Simulation summary

* orthorhombic InZnNO in Pca2_1, neutral missing indium atom, cell size N_atoms = 32: HSE06 theoretical largest eigenvalue gap in the neighborhood of the Fermi level 1.540 eV, theoretical highest occupied to lowest unoccupied eigenvalue gap 1.540 eV, net spin magnetisation per cell 3 μ_B, largest on-site spin moment 0.720 μ_B
* orthorhombic CaKCl3 in Cmcm, bismuth dopant on a calcium site, site fraction 1/6: SOGGA11 theoretical largest eigenvalue gap in the neighborhood of the Fermi level 2.961 eV, theoretical highest occupied to lowest unoccupied eigenvalue gap 0.310 eV
* rhombohedral TaTlF6 in R-3m: HSE06 theoretical largest eigenvalue gap in the neighborhood of the Fermi level 5.959 eV, theoretical highest occupied to lowest unoccupied eigenvalue gap 5.959 eV
* monoclinic ZnCdMg2Te4 in Cm: r2SCAN theoretical largest eigenvalue gap in the neighborhood of the Fermi level 1.828 eV, theoretical highest occupied to lowest unoccupied eigenvalue gap 1.828 eV
* Rb3IrO4 in I4/mmm, Rh substituting for Ir, 1 in 4: HSEsol (remark: doubtful) theoretical largest eigenvalue gap in the neighborhood of the Fermi level 1.048 eV
* scheelite-type BaWO4 in I41/a, Re substituting for W, 1 in 4: HSE06 theoretical largest eigenvalue gap in the neighborhood of the Fermi level 3.043 eV, theoretical highest occupied to lowest unoccupied eigenvalue gap 2.017 eV, net spin magnetisation per cell 1 μ_B, largest on-site spin moment 0.702 μ_B
* monoclinic LaBa2SbO6 in C2/m, bismuth dopant on an antimony site, site fraction 1/4: DD-r2SCANH theoretical largest eigenvalue gap in the neighborhood of the Fermi level 5.027 eV, theoretical highest occupied to lowest unoccupied eigenvalue gap 5.027 eV
* orthorhombic TiLiNO in Pmmn: r2SCANh theoretical largest eigenvalue gap in the neighborhood of the Fermi level 2.126 eV, theoretical highest occupied to lowest unoccupied eigenvalue gap 2.126 eV
* cubic RuMgCaH6 in F-43m, strontium dopant on a magnesium site, site fraction 1/8: GW (G0W0@r2SCAN) theoretical largest eigenvalue gap in the neighborhood of the Fermi level 4.148 eV, theoretical highest occupied to lowest unoccupied eigenvalue gap 4.148 eV
* monoclinic Ga2Cu2S3Te in C2, arsenic dopant on a sulfur site (site 1 of 2), site fraction 1/12: DSH (remark: doubtful) theoretical largest eigenvalue gap in the neighborhood of the Fermi level 0.867 eV, net spin magnetisation per cell 1 μ_B
* cubic double perovskite TaAlSr2O6, lutetium dopant on a strontium site, site fraction 1/8: MVS theoretical largest eigenvalue gap in the neighborhood of the Fermi level 4.332 eV, theoretical highest occupied to lowest unoccupied eigenvalue gap 0.000 eV
* rhombohedral AlIn2ScN4 in R-3m, neutral nitrogen self-interstitial, cell size N_atoms = 32: PBEsol theoretical largest eigenvalue gap in the neighborhood of the Fermi level 0.619 eV, theoretical highest occupied to lowest unoccupied eigenvalue gap 0.000 eV
* Zr3S2Se4, antimony dopant on a selenium site (site 1 of 2) in a sheet, site fraction 1/12: HSE06 theoretical largest eigenvalue gap in the neighborhood of the Fermi level 0.530 eV, theoretical highest occupied to lowest unoccupied eigenvalue gap 0.000 eV
* monoclinic Li9Cs6S2Br13 in Cm, dopants close together: PBEsol theoretical largest eigenvalue gap in the neighborhood of the Fermi level 2.652 eV, theoretical highest occupied to lowest unoccupied eigenvalue gap 2.652 eV
* cubic Tl2GeF6 in Fm-3m: GW (G0W0@r2SCAN) theoretical largest eigenvalue gap in the neighborhood of the Fermi level 7.724 eV, theoretical highest occupied to lowest unoccupied eigenvalue gap 7.724 eV
* orthorhombic ZnCd2MgTe4 in Pmm2, beryllium dopant on a magnesium site, site fraction 1/4: HSE06 theoretical largest eigenvalue gap in the neighborhood of the Fermi level 2.094 eV, theoretical highest occupied to lowest unoccupied eigenvalue gap 2.094 eV
* orthorhombic CdFr2Se2 in Ibam, aluminum dopant on a cadmium site, site fraction 1/6: HSE06 theoretical largest eigenvalue gap in the neighborhood of the Fermi level 2.242 eV, theoretical highest occupied to lowest unoccupied eigenvalue gap 0.000 eV
* cubic CuBC4N4 in P-43m, lead dopant on a copper site, site fraction 1/4: HSE06 theoretical largest eigenvalue gap in the neighborhood of the Fermi level 2.361 eV, theoretical highest occupied to lowest unoccupied eigenvalue gap 1.417 eV, net spin magnetisation per cell 1 μ_B, largest on-site spin moment 0.211 μ_B
* rhombohedral Zn4S3Te in R3m: HSE06 theoretical largest eigenvalue gap in the neighborhood of the Fermi level 1.206 eV, theoretical highest occupied to lowest unoccupied eigenvalue gap 1.206 eV
* beta-Mg2SiO4, sodium dopant on a magnesium site (site 1 of 3), site fraction 1/8: r2SCAN theoretical largest eigenvalue gap in the neighborhood of the Fermi level 5.665 eV, theoretical highest occupied to lowest unoccupied eigenvalue gap 0.000 eV; vs expt.: undoped Mg2SiO4 (forsterite, Pnma): band gap 8.4 eV (single crystal)
* double perovskite MoLa2LiO6, nitrogen dopant on an oxygen site (site 2 of 3), site fraction 1/24: HSE06 (remark: doubtful: the cell may not be fully relaxed) theoretical largest eigenvalue gap in the neighborhood of the Fermi level 1.903 eV, theoretical highest occupied to lowest unoccupied eigenvalue gap 1.578 eV
* NiAs-type MgTe in P63/mmc, Fe substituting for Mg, 1 in 36: SCAN+rVV10 theoretical largest eigenvalue gap in the neighborhood of the Fermi level 0.912 eV, theoretical highest occupied to lowest unoccupied eigenvalue gap 0.912 eV; vs expt.: undoped MgTe (phase not stated): band gap 3.49 eV
* cubic TiZr3O8 in P-43m, hafnium dopant on a titanium site, site fraction 1/4: HSE06 theoretical largest eigenvalue gap in the neighborhood of the Fermi level 5.264 eV, theoretical highest occupied to lowest unoccupied eigenvalue gap 5.264 eV
* trigonal SrBaS2O8 in P-3m1: DD-RSH-CAM theoretical largest eigenvalue gap in the neighborhood of the Fermi level 9.949 eV, theoretical highest occupied to lowest unoccupied eigenvalue gap 9.949 eV
* triclinic Cu2MgP2O8 in P1, neutral phosphorus self-interstitial, cell size N_atoms = 26: PBEsol (remark: doubtful: the moment doesn't fit the electron count, so bands are partly filled on this k-mesh) theoretical largest eigenvalue gap in the neighborhood of the Fermi level 1.966 eV, theoretical highest occupied to lowest unoccupied eigenvalue gap 0.000 eV
* trigonal ZnLiNaO2 in P3m1, magnesium dopant on a sodium site, site fraction 1/9: r2SCAN+D3(BJ)-ATM theoretical largest eigenvalue gap in the neighborhood of the Fermi level 2.263 eV, theoretical highest occupied to lowest unoccupied eigenvalue gap 0.000 eV
* Sr3CuPtO6 in C2/c, In substituting for Pt, 1 in 4: HISS (remark: not the ground state; doubtful) theoretical largest eigenvalue gap in the neighborhood of the Fermi level 2.581 eV
* InAl3P4 in Cm, Mg substituting for Al (site 3 of 3), 1 in 18: r2SCAN theoretical largest eigenvalue gap in the neighborhood of the Fermi level 2.054 eV, theoretical highest occupied to lowest unoccupied eigenvalue gap 0.000 eV
* monoclinic NbI5 in P2_1/c, zirconium dopant on a niobium site, Zr doping level: 25%: LDA theoretical largest eigenvalue gap in the neighborhood of the Fermi level 0.447 eV, theoretical highest occupied to lowest unoccupied eigenvalue gap 0.000 eV; vs expt.: undoped NbI5 (phase not stated): band gap 1.0 eV
* trigonal Cd7MgSe4Te4 in P3m1, well-separated dopants: HSE06 theoretical largest eigenvalue gap in the neighborhood of the Fermi level 1.194 eV, theoretical highest occupied to lowest unoccupied eigenvalue gap 1.194 eV
* monoclinic RuPS in P2_1/c, tellurium dopant on a sulfur site, site fraction 1/12: HSE06 theoretical largest eigenvalue gap in the neighborhood of the Fermi level 1.211 eV, theoretical highest occupied to lowest unoccupied eigenvalue gap 1.211 eV
* rhombohedral AlCr3Mn2Se8 in R-3m: r2SCAN theoretical largest eigenvalue gap in the neighborhood of the Fermi level 0.657 eV, theoretical highest occupied to lowest unoccupied eigenvalue gap 0.657 eV